First-principles data

When tetragonal GeIn4La3 (I4/mcm, tetragonal) is calculated with HSE03 (remark: doubtful: the cell's symmetry or starting geometry may have kept it from a lower structure), the density of states within about 0.4 eV of the Fermi level is 0.542 states/eV per atom.